Simulation summary

formula & symmetry & method & remark & compression modulus [GPa] \\
\hline
WZrS4 & P-6m2 & GFN1-xTB (tight binding) & doubtful: it relaxed to a cell whose proportions differ from the given one's by over 8% & 58 \\
tetragonal Hg5S4Te & #119 & PET-OMat-S (machine-learned potential) & - & 45 \\